First-principles data

gaseous SiBrI3, name: bromotriiodosilane / G0W0@ωB97X-D3(BJ)//ωB97X-D3(BJ) / binding energy of occupied level 7 (counted from the highest, with levels of like energy grouped) 16.6 eV
the reaction IrCl(CO)3* → IrCl(CO)2* + CO* on Si-terminated IrSi(011) (axes b < a < c) precovered with 7.6 CH3 per nm², 1.57 nm² cell / optB88-vdW//rev-vdW-DF2 (remark: the same calculation in rev-vdW-DF2 missed its lab check on clean surfaces' barriers; the layer rearranges into a higher form than its reference, and a lower one may exist; any barrier to entering the layer is left out) / energy of the transition state relative to the gas-phase reactant 0.45 eV
transfer of one oxygen atom from HCHO* to the surface, leaving CH₂*, on Mo(110) initially covered with 2.3 EtCp groups/nm², surface cell area 1.75 nm² / harmonic transition-state theory on RPBE//rev-vdW-DF2 (remark: any barrier to entering the layer is left out) / log10 of the reaction probability per collision from the gas (300 °C, if the layer doesn't block it) 0.0
reaction Nb(CH₃)₃Cl₂* → Nb(CH₂)(CH₃)₂Cl₂* + H* on Si-terminated NbSi₂(101̄2) precovered with 9.8 H per nm², surface cell area 1.53 nm² / rev-vdW-DF2 (remark: this method missed its lab check on clean surfaces' barriers; the layer rearranges into a higher form than its reference, and a lower one may exist; the surface itself rearranges) / activation barrier from the adsorbed reactant 0.55 eV
a parallel bilayer of MgCl2 on GaS in AbbA BcA stacking, sites lettered from the bottom, anions in capitals, strained to a common lattice / r2SCAN+rVV10 (remark: not checked against measurements) / interlayer spacing between the facing atomic planes 3.186 Å / electrostatic potential step (vacuum above minus below) 98.5 mV / interlayer shear mode of rigid layers 17.9 cm-1 / interlayer breathing mode of rigid layers 36.9 cm-1 / electron transfer from the lower layer to the upper -2.29 ×10¹² cm⁻²
beta-gallium(III) oxide in C2/m, No. 12, substitutional sulfur on the oxygen site, charge +1, spin 1/2, on the O site with 3 Ga at a mean 1.91 Å, about C1 symmetry, nucleus: Ga with 6 O at 1.92 to 2.06 Å, 3.25 Å from the atom with the most spin / DFT-HSE06 (remark: this charge is never the stable one; the isotropic part lacks core polarization) / isotropic ⁶⁹Ga hyperfine coupling a -23.1 MHz / axial ⁶⁹Ga hyperfine coupling b (A∥ = a + 2b) -0.37 MHz
Be_Zr substitutional defect in amorphous ZrB₂, site average / DFT-r2SCAN (remark: not checked against measurements; a learned potential made the glass; sites were chosen for an easy hop of the host's atom) / barrier to hop into a neighbouring Zr vacancy 0.59 eV
surface step SiH₂Cl₂* → SiH₂Cl* + Cl* on the Ni termination of δ-Ni₂Si(100) (cell axes b < a < c) covered beforehand with 2.9 PF₃ per nm², surface cell area 1.05 nm² / RPBE//rev-vdW-DF2 (remark: the layer rearranges into a higher form than its reference, and a lower one may exist; it may split as it lands; the barrier may be too low, as DFT didn't follow the whole path) / activation barrier from the adsorbed reactant 0.69 eV
bixbyite In2O3 in Ia-3, Ba on In's site, S6-symmetric In site, charge -1, no free-carrier scattering, 1e20 defects/cm³ / r2SCAN + T-matrix and Boltzmann transport (remark: this method missed its lab check on dopants that give free carriers; the defect's scattering is probably a little low) / lattice thermal conductivity at 200 K 15.0 W/(m K) / lattice thermal conductivity at 400 K 7.80 W/(m K) / lattice thermal conductivity at 600 K 5.52 W/(m K)
Si(100)-(2×1), with one H on each dimer atom, reaction Si-H* + VOCl3 → Si-VOCl2* + HCl (ligand exchange on a hydrogen-ended surface), 1.18 nm² cell / rev-vdW-DF2//r2SCAN+rVV10 (remark: not checked against measurements) / activation barrier (from the adsorbed state) 1.35 eV / transition-state energy (relative to the separated reactants) 0.98 eV / reverse barrier (from the adsorbed products) 0.13 eV
In-Ga-Zn oxide (amorphous, 3:1:1 metal atomic ratio), In atom (bonded to 5 O; 3.44 Å from the defect) at interstitial H (charge +1; as a hydroxyl; nearest metals In at 2.4 Å, Zn at 2.6 Å, In at 2.6 Å, In at 2.9 Å and Ga at 3.0 Å) / LAK on r2SCAN geometries (remark: such values missed their lab check, which had only other elements; a learned potential made the glass) / quadrupole coupling C_Q of ¹¹⁵In -303 MHz
β-Si₃N₄(0001) with F and NH coverages of 6.0 and 6.0 nm⁻², respectively, ligand transfer F* + AlCl(CH3)2 → Cl* + AlF(CH3)2, which hands Cl to a top Si atom (originally bonded to 3 N and 1 F), 1.50 nm² surface cell / RPBE//r2SCAN+rVV10 (remark: r2SCAN+rVV10 missed its lab check on barriers; a higher saddle may lie on the way) / activation barrier (from the adsorbed state) 1.59 eV / transition-state energy (relative to the separated reactants) 1.66 eV / overall barrier (largest rise from any state to a later one, desorption included) 1.66 eV